{"compound": "substitutional W at the Si site 2.1 Å below the Sc-terminated ScSi(010) surface", "system": "axes c < a < b, W relaxes off the site", "method": "rev-vdW-DF2", "remark": "a host atom moved far off its site", "perpendicular height of tungsten measured from the outermost atoms of the clean surface [Å]": -1.37, "off-center displacement of W [Å]": 1.06, "W–Si nearest-neighbour distance [Å]": 2.51, "W–Sc nearest-neighbour distance [Å]": 2.65, "AIM atomic charge q_W [e]": -1.19, "maximum relaxation distance of any host atom [Å]": 1.32}
{"compound": "W_Ru defect 4.2 Å beneath the CsCl-type RuSi(110) surface with mixed Ru/Si termination", "method": "rev-vdW-DF2", "perpendicular height of tungsten measured from the outermost atoms of the clean surface [Å]": -4.15, "off-center displacement of W [Å]": 0.09, "W–Si nearest-neighbour distance [Å]": 2.55, "W–Ru nearest-neighbour distance [Å]": 2.96, "AIM atomic charge q_W [e]": 0.03, "maximum relaxation distance of any host atom [Å]": 0.12}
{"compound": "substitutional W at the Ti site 1.3 Å below the Al-terminated Al3Ti(110) surface", "method": "rev-vdW-DF2", "perpendicular height of tungsten measured from the outermost atoms of the clean surface [Å]": -1.35, "off-center displacement of W [Å]": 0.10, "W–Al nearest-neighbour distance [Å]": 2.64, "AIM atomic charge q_W [e]": -2.37, "maximum relaxation distance of any host atom [Å]": 0.08}
{"compound": "W-substituted NiSi2(111) (Si-terminated, one Si → W, site depth 3.0 Å)", "system": "W shifts off the site during geometry optimization", "method": "rev-vdW-DF2", "perpendicular height of tungsten measured from the outermost atoms of the clean surface [Å]": -2.24, "off-center displacement of W [Å]": 2.38, "W–Si nearest-neighbour distance [Å]": 2.45, "W–Ni nearest-neighbour distance [Å]": 2.73, "AIM atomic charge q_W [e]": 0.10, "maximum relaxation distance of any host atom [Å]": 0.37}
{"compound": "W_Si in CoSi2(111) (Si-terminated, top-plane site)", "system": "W shifts off the site during geometry optimization", "method": "rev-vdW-DF2", "perpendicular height of tungsten measured from the outermost atoms of the clean surface [Å]": -2.05, "off-center displacement of W [Å]": 2.05, "W–Si nearest-neighbour distance [Å]": 2.46, "W–Co nearest-neighbour distance [Å]": 2.59, "AIM atomic charge q_W [e]": 0.32, "maximum relaxation distance of any host atom [Å]": 0.31}
{"compound": "W in place of one Mo atom 1.2 Å below the Si-terminated hexagonal MoSi2(10-11) surface", "method": "rev-vdW-DF2", "perpendicular height of tungsten measured from the outermost atoms of the clean surface [Å]": -1.20, "off-center displacement of W [Å]": 0.00, "W–Si nearest-neighbour distance [Å]": 2.49, "AIM atomic charge q_W [e]": 0.13, "maximum relaxation distance of any host atom [Å]": 0.02}
{"compound": "W-substituted IrSi(011) (Si-terminated, one Si → W, site depth 2.7 Å)", "system": "unit cell with b < a < c", "method": "rev-vdW-DF2", "remark": "a whole plane shifted sideways, so it may depend on the slab's size", "perpendicular height of tungsten measured from the outermost atoms of the clean surface [Å]": -2.41, "off-center displacement of W [Å]": 0.26, "W–Ir nearest-neighbour distance [Å]": 2.42, "W–Si nearest-neighbour distance [Å]": 2.90, "AIM atomic charge q_W [e]": 1.24, "maximum relaxation distance of any host atom [Å]": 0.47}
{"compound": "W_Al defect 4.3 Å beneath the Al/Rh-terminated (110) surface of RhAl", "method": "rev-vdW-DF2", "perpendicular height of tungsten measured from the outermost atoms of the clean surface [Å]": -4.25, "off-center displacement of W [Å]": 0.06, "W–Rh nearest-neighbour distance [Å]": 2.54, "W–Al nearest-neighbour distance [Å]": 3.01, "AIM atomic charge q_W [e]": 0.92, "maximum relaxation distance of any host atom [Å]": 0.12}